{"compound": "Σ17 (223)[1-10] symmetric tilt grain boundary in bcc W", "method": "PBEsol + SOC + Landauer transport", "remark": "the same calculation in r2SCAN missed its lab check", "RA product [fΩ m²]": 1.38, "mean reflection coefficient for electrons [%]": 52.1, "Landauer conductance divided by cross-sectional area [×10¹⁵ S/m²]": 0.3762}
{"compound": "hydroxylated α-cristobalite SiO₂(101) with 4.9 single silanols per nm²", "system": "reaction O-SiMe3* + OH → O-SiMe2(OH)* + Me (ligand's substitution by a radical; following O-H* + SiMe3(NMe2) → O-SiMe3* + HNMe2; the grafted Si is bonded to one O of the surface), periodic surface cell, 1.63 nm²", "method": "RPBE//r²SCAN+rVV10", "remark": "not checked against measurements; a barrierless path may exist; other bonds change too", "ΔE‡ (from an intermediate) [eV]": 1.43, "ΔE_TS with reactants at infinite separation as reference [eV]": 0.31, "reverse barrier height with respect to an intermediate [eV]": 2.01}
{"compound": "clean wurtzite ZnO(101̄0) surface", "system": "ligand transfer O* + SO2Cl2 → O-SO2Cl* + Cl*, which hands Cl to a top Zn atom (originally bonded to 3 O), 1.34 nm^2 surface supercell", "method": "HSE06-D3(BJ)//r²SCAN+rVV10", "remark": "not checked against measurements", "forward activation barrier starting from the adsorbed reactant [eV]": 0.49, "saddle-point energy relative to the separated reactants [eV]": -0.30, "reverse barrier [eV]": 3.00, "overall activation energy, taken as the largest climb from any state to a later one [eV]": 0.49}
{"compound": "gas-phase dissociative electron attachment e⁻ + Mo(NtBu)2(NH2)2 → Mo(NtBu)2(NH2) + NH2⁻", "method": "PBE0-D3(BJ)//ωB97X-D3(BJ)", "remark": "not checked against measurements", "thermochemical threshold E_th(0 K) [eV]": 3.02}